Simulation summary

AgScSe2 in P3m1, carriers: electrons, per-atom: 0.1 by DFT (r2SCAN) -> superconducting critical temperature T_c with 0.1 added electrons per atom in r2SCAN 0.9 K, anisotropic T_c at a doping of 0.1 electrons per atom (r2SCAN) 1.1 K, e-ph coupling parameter for 0.1 excess electrons per atom using the r²SCAN functional 0.55, α²F-weighted log-average phonon energy from r2SCAN with 0.1 excess electrons per atom 6.0 meV